DFT results

Formula	Symmetry	Functional	net magnetic moment μ [μ_B/atom]
LaSc4Si4	P212121	r2SCAN	0.13
Ti10CuSn6	P-31m, #162	r2SCAN	0.00
Tl2NpO2F4	C2/m, #12	r2SCAN	0.11
TiMn3	Cm	r2SCAN	0.00
AlCrRhO6	P42nm, #102	r2SCAN	0.00
Li3U2HfS6	C2/m, #12	r2SCAN	0.00
NiAm6Si2S14	P3, #143	r2SCAN	1.48
C6H12CuN6O10	P-1, #2	r2SCAN+rVV10	0.03
Hf2Mn2Al	P4/mbm, #127	r2SCAN	1.05
In2VBr5	Fmm2	r2SCAN+U+rVV10	0.00
Y3Fe2Al3O12 garnet	-	r2SCAN+U	0.00
NaMgNpCl6	P-31c, #163	r2SCAN+U	0.44
Ra2PuS6	P42/nmc, #137	r2SCAN+rVV10	0.00
Cs3Na2ScF9	P-3m1	r2SCAN	0.07
Sc2MnPd9	P4/mmm, #123	r2SCAN	0.00
Li3Cd2RhO6	C2/m, #12	r2SCAN	0.00
Cs2GeVF6	Fm-3m	r2SCAN+U	0.30
MnGa2Se4	I-42m, #121	r2SCAN	0.00
Ti2FeNiBi2	I-42d, #122	r2SCAN	0.00
CsCu2VBr8	C2/m, #12	r2SCAN+rVV10	0.00
Ti3Cu2In3	P-62m	r2SCAN	0.01
Ni3CuO	Pm-3m, #221	r2SCAN	0.00
FrYbMnSe3	Cmcm, #63	r2SCAN+rVV10	0.67
TaVPt14	P4/mmm, #123	r2SCAN	0.00